orthorhombic BeSiN2, electron transport; r2SCAN+SOC; peak thermoelectric power factor per relaxation time at 300 K for a thermopower magnitude of 100 μV/K or more: 6.1 ×10¹⁰ W/(m K² s); peak thermoelectric power factor per relaxation time at 600 K for a thermopower magnitude of 100 μV/K or more: 22 ×10¹⁰ W/(m K² s)
SrAl2O4 [P21]; r2SCAN meta-GGA; peak electromechanical coupling k² of the shear thickness mode: 4.6 %; max. e31,f (clamped film): 0.53 C/m2; maximum energy harvesting figure of merit: 3.3 GPa